Simulation summary

According to BEEF-vdW on rescaled rev-vdW-DF2 geometries, substitutional Hf at the Mo site 4.6 Å below the Si-terminated (10-11) surface of hexagonal MoSi2 (remark: the same calculation in rev-vdW-DF2 missed its lab check on pure metals) has a substitution energy (Hf taken from solid Hf, Mo returned to solid Mo) of 0.31 eV.

According to r2SCAN with HSE06 band edges, interstitial Ru in BN (F-43m) (remark: a lower state may be missing) has a highest stable charge of 2 e and a lowest stable charge of -2 e.

According to transition-state theory on r2SCAN+rVV10 (no better than guessing on published processes), the initial uptake of tris(tert-butoxy)(hydroxy)silane with no inhibitor on adsorbate-free W(110) against non-crystalline Si3N4 with 4.3 NH2 and 4.3 NH per square nanometre (gas-phase precursor at a pressure of 10 Pa) (remark: this method missed its lab check on sticking probabilities; first steps on ideal surfaces, not a film's selectivity; one patch of a glass that a learned potential made; the limits are for a further step that takes 1 s or no time; the slab has a lower form; this approach missed its lab check on selectivity; uptake on Si3N4 may be too low) has a lower limit of log10 of the uptake rate on W(110) over that on Si3N4 (150 °C) of 0.0, a lower limit of log10 of the uptake rate on W(110) over that on Si3N4 (350 °C) of 3.3, a upper limit of log10 of the uptake rate on W(110) over that on Si3N4 (150 °C) of 1.6 and a upper limit of log10 of the uptake rate on W(110) over that on Si3N4 (350 °C) of 6.1.

At the optB88-vdW//r2SCAN+rVV10 level, a full inhibitor layer of acetylacetone (enol) (bound by Hacac → C5H7O2* + ½ H2) on bare platinum(111) (1.67 nm² slab cell, inhibitor loading 2.4 molecules/nm²) (remark: r2SCAN+rVV10 missed its lab check on layers' densities and losses; the first product reacted further) shows a mean reaction energy per molecule of -0.99 eV and a reaction energy of putting back the most weakly held molecule of -0.80 eV.